crystal & case & method & remark & closest Mo(ads)–Al(surf) contact [Å] & closest Cl(ads)–Al(surf) contact [Å] & closest O(ads)–Al(surf) contact [Å] & maximum Mo-Cl bond length within the adsorbate [Å] & maximum Mo-O bond length within the adsorbate [Å] \\
\hline
MoO2Cl2 adsorbed on Al-precovered Mo(110) with 14.3 Al atoms per nm² & surface cell area 1.12 nm² & rev-vdW-DF2 & it may split as it lands & 2.49 & 2.40 & 1.81 & 2.53 & 2.08 \\